Calculated properties

compound  space group  case  functional  remark  result
monoclinic HfO2  P21/c  W on Hf's site next to interstitial H, charge +1, spin 1, about C1 symmetry, nucleus: O with 1 W at 2.01 Å and 2 Hf at 2.07 to 2.16 Å, 2.01 Å from the atom with the most spin  r²SCAN on HSE06 geometries  in a test radical the isotropic part was over 25% off the all-electron value  ¹⁷O hyperfine coupling (A_xx + A_yy + A_zz)/3 -4.25 MHz; anisotropic part b of the ¹⁷O hyperfine interaction (A∥ = a_iso + 2b) -2.65 MHz
α-Al2O3  R-3c  Mg on Al's site next to Si on Al's site, charge -1, spin 1/2, about C1 symmetry, nucleus: O with 1 Si at 1.74 Å and 3 Al at 1.87 to 2.12 Å, 1.74 Å from the atom with the most spin  DD-PBE0 on HSE06 geometries  this charge is never the stable one  ¹⁷O hyperfine coupling (A_xx + A_yy + A_zz)/3 -102 MHz; anisotropic part b of the ¹⁷O hyperfine interaction (A∥ = a_iso + 2b) -8.33 MHz; nuclear quadrupole coupling constant of ¹⁷O -3.11 MHz; N↑ − N↓ in the atom's Voronoi cell 0.055 electrons